Calculated properties

formula	system	method	remark	net growth per cycle (GPC) of Co at 300 °C [atoms/nm²]	net growth per cycle (GPC) of Si at 300 °C [atoms/nm²]
thermal ALD of CoSi on Co/Si-terminated CoSi(100) from Co(iPr-amd)2, then SiH3N(CH3)2	doses: 10 Pa for 2 s then 100 Pa for 10 s, with 5 s purges, iPr-amd: N,N'-diisopropylacetamidinate	a mean-field microkinetic model on optB88-vdW//rev-vdW-DF2 (worse than guessing on published processes)	this model missed its lab check; growth from the precursor alone may be false; the precursor already loosens a ligand as it lands; the model has no sink for the precursor's carbon, so any that stays limits growth; self-limited growth, off the film's composition, with solid C favoured	1.2	2.4
thermal-mode ALD of CoSi2, step 1 Co2(CO)8, step 2 SiH3CH3, on the CoSi2(110) growth surface with both Co and Si in the terminating layer	doses: 10 Pa for 2 s then 100 Pa for 10 s, with 5 s purges	a mean-field microkinetic model on rev-vdW-DF2 (worse than guessing on published processes)	this model missed its lab check; growth from the precursor alone may be false; the model has no sink for the precursor's carbon, so any that stays limits growth; saturation is unsure, as dense layers rebuild the surface; no growth of CoSi2, with solid C favoured; that may be false, as this functional puts deposition too far uphill; not yet steady	0.021	0.10